Calculated properties

Compound & Case & Theory & Remark & Isotropic hyperfine parameter a for In-115 [MHz] & Principal hyperfine parameter A$_{ii}$ of ¹¹⁵In (smallest in magnitude) [MHz] & Middle eigenvalue of the In-115 hyperfine matrix (ordered by magnitude) [MHz] & Largest-magnitude principal value of the ¹¹⁵In hyperfine tensor [MHz] \\
\hline
amorphous InGaZnO4 of low density (4.75 g/cm³) & In atom (neighbours O at 2.09, 2.14 and 2.31 Å; nearest metal Ga at 3.15 Å; 3.17 Å from the defect) with the most spin in its sphere at an O vacancy holding one H (charge 0; as H on metal; the missing O was bonded to 2 In and 1 Ga; nearest metals Ga at 1.6 Å, In at 2.3 Å, In at 3.2 Å, Ga at 3.3 Å and In at 3.6 Å) & HSE06 on r2SCAN geometries & not checked against measurements; a learned potential made the glass; this method's Ga and In couplings were 30 to 70% too small in two measured radicals; the isotropic part lacks core polarization; this form is never the stable one in HSE06 & 8192 & 8123 & 8125 & 8329 \\
a-In-Ga-O (cation ratio In:Ga = 1:5) & In atom (neighbours O at 2.08, 2.11, 2.15, 2.19 and 2.44 Å; nearest metal Ga at 3.15 Å; 4.59 Å from the defect) at an O vacancy (charge +1; the missing O was bonded to 4 Ga; nearest metals Ga at 1.9 Å, Ga at 2.1 Å, Ga at 2.4 Å, Ga at 2.4 Å and Ga at 3.2 Å) & r2SCAN & not checked against measurements; a learned potential made the glass; this method's Ga and In couplings were 30 to 70% too small in two measured radicals; the isotropic part lacks core polarization; this form is never the stable one in HSE06 & 253 & 249 & 249 & 261 \\
amorphous mixed oxide of indium, gallium and zinc in the atomic proportions 3:1:2 & In atom (neighbours O at 2.02, 2.04, 2.05 and 2.08 Å; nearest metal Zn at 3.01 Å; 3.99 Å from the defect) at an O vacancy (charge +1; the missing O was bonded to 1 In, 2 Ga and 1 Zn; nearest metals In at 1.8 Å, Ga at 2.1 Å, Zn at 2.1 Å, Ga at 2.2 Å and In at 3.8 Å) & LAK on r2SCAN geometries & not checked against measurements; a learned potential made the glass; it may ionize in a larger cell; the isotropic part lacks core polarization; this form is never the stable one in HSE06 & 82.0 & 80.0 & 80.0 & 85.0 \\
amorphous mixed oxide of indium, gallium and zinc in the atomic proportions 3:2:1 & In atom (neighbours O at 2.06, 2.07, 2.10, 2.10 and 2.48 Å; nearest metal Ga at 3.02 Å; 2.33 Å from the defect) at an O vacancy (charge +1; the missing O was bonded to 3 In and 1 Ga; nearest metals Ga at 1.5 Å, In at 1.9 Å, In at 2.3 Å, In at 2.9 Å and Ga at 3.7 Å) & HSE06 on r2SCAN geometries & not checked against measurements; a learned potential made the glass; this method's Ga and In couplings were 30 to 70% too small in two measured radicals; the isotropic part lacks core polarization; this form is never the stable one in HSE06 & -15.4 & -7.2 & -19.3 & -19.6 \\